Calculated properties

[rSCAN] manganese nickel nitride (Mn₃NiN) [#221]: density of states within about 0.2 eV of the Fermi energy = 1.228 states/eV per atom
[PBE+U] Na₂BaMn₆O₁₄ [#5]: a-axis lattice constant = 13.90 Å, cell parameter along the b axis = 8.532 Å, unit-cell edge length c = 5.189 Å, lattice angle β of the conventional cell = 90.50 deg
[PET-OMat-S (machine-learned potential)] HfZr₃Se₈ [#12], -1.2% uniaxial strain along [100]: total energy per atom referenced to zero strain = 0.671 meV/atom, uniaxial normal stress (compression negative) = -0.689 GPa
[PBEsol] Ge₂SiN₄ [#6]: E_f = -0.53 eV/atom
[PBE] Hf₃TiO₈ [#123], on the lattice of Hf3ZrO8: mean distance to the closest neighbouring atom = 2.200 Å, ⟨d⟩ from the Ti site to its 8 NNs = 2.178 Å
[PBE] K₂Sn₂AsSb [#156], +2% uniaxial strain along [1-100], other dimensions held (remark: doubtful: the gap is so narrow that the bands may be inverted): conduction-band effective mass = 0.24 mₑ
[PBE+U] EuYGaSi₃ [#62]: E_f = -0.46 eV/atom
[PBE] body-centered cubic nickel: total magnetic moment per atom = 0.56 Bohr magnetons per atom [experiment: Ni (bcc, Im-3m): saturation moment per atom = 0.52 μB (film, grown on GaAs(100), thickness up to 3.5 nm)]
[WC] wurtzite CdS [P63mc]: computed minimum direct band gap = 1.056 eV [experiment: band gap = 2.41 eV (wurtzite, direct)]
[PBE] MgCd₃Zn₃O₇ [#8], -1.6% uniaxial strain along [001]: reciprocal of the direction-averaged inverse hole effective mass = 0.274 mₑ, total energy per atom referenced to zero strain = 1.480 meV/atom, uniaxial normal stress (compression negative) = -1.975 GPa
[PBE] PdNi [#187]: density of states within about 0.2 eV of the Fermi energy = 2.016 states/eV per atom, Fermi velocity averaged over the Fermi surface = 1.926 10⁵ m/s, electron spin polarization in an energy window around E_F = -84.33 %, highest spin magnetic moment among all atomic sites = 0.839 μB
[PBE+D3] BaCu2S2 [I4/mmm], +2% uniaxial strain along [100], other dimensions held: lowest ω_opt(Γ) (< 0 if imaginary) = 69.45 cm^-1
[PBE] nitratine (sodium nitrate) [#167], at 1.5 GPa: a-axis lattice constant = 5.113 Å, unit-cell edge length c = 16.48 Å, crystallographic density D_x = 2.269 g/cc, mean distance to the closest neighbouring atom = 1.492 Å, shortest N nearest-neighbour distance = 1.266 Å, longest N–neighbour distance in the first coordination sphere = 1.266 Å [experiment: NaNO3 (nitratite, R-3c) at ambient pressure: a = 5.07, c = 16.829 Å; NaNO3 (soda nitre, R-3c) at ambient pressure: density = 2.3 g/cm³]
[SevenNet-l3i5 (machine-learned potential)] LaPb2NbO6 [Pmm2]: lowest ω_opt(Γ) (< 0 if imaginary) = -129.8 cm^-1
[LDA] MnNi₃ [#221], +1.6% biaxial strain in the (110) plane: crystallographic density D_x = 9.096 g/cc, mean distance to the closest neighbouring atom = 2.418 Å, shortest Ni nearest-neighbour distance = 2.418 Å, longest Ni–neighbour distance in the first coordination sphere = 2.483 Å, strain along the (110) plane normal = -1.043 %
[WC] Ge₂SSe, sheet (remark: doubtful): conduction-band effective mass = 0.19 mₑ